Calculations on a C vacancy with added 4 H near the interface of nitrided SiO2 on the polar faces of 4H-SiC (3.8 Å into the 4H-SiC from interface 1, the Si face, (0001), of 4H-SiC against nitrided SiO2) with r2SCAN (remark: one site in one model; one charge is only metastable; the same calculation in HSE06 missed its lab check) yield an ε(+1/0) − E$_{VBM}$, 4H-SiC of -0.56 eV.

With RPBE on rescaled r2SCAN geometries, we obtain for a freestanding 0.66 nm thick membrane with (0001) surface orientation, made of tantalum silicide (TaSi$_{2}$) (#180) (3-atomic-layer film with current flowing along [10$\bar{1}$0] at 300 K) (remark: not checked against measurements) a Sharvin conductance per width G$_{Sh}$/W at a Fermi-level offset of -0.2 eV of 6.41 G₀/nm, a Sharvin conductance per width G$_{Sh}$/W at a Fermi-level offset of -0.1 eV of 6.64 G₀/nm, a Sharvin conductance per width G$_{Sh}$/W at a Fermi-level offset of +0.1 eV of 5.53 G₀/nm and a Sharvin conductance per width G$_{Sh}$/W at a Fermi-level offset of +0.2 eV of 5.31 G₀/nm.